Computed values

Li5Ge4 (Amm2) / PBEsol / incompressibility: 40 GPa
Ag2ZnSnS4 (I-4) / an optimally tuned hybrid with spin-orbit coupling / calculated band gap: 1.94 eV
Mg2InN (P6_3/mmc) / r2SCAN / ρ_calc: 4.34 g/cc / formation energy ΔEcp relative to the most competing phases: 52 meV atom⁻¹ / atomization energy per atom: 3.22 eV per atom / D(EF): 0.26 per eV per atom
NaZnSb (P4/nmm) / Boltzmann equation in the hybrid HSE06 / coherence fraction κC/κL at 300 K (HSE06, BTE): 9.00 % / mean frequency-normalised phonon linewidth at 300 K from HSE06 Boltzmann transport: 4.10 %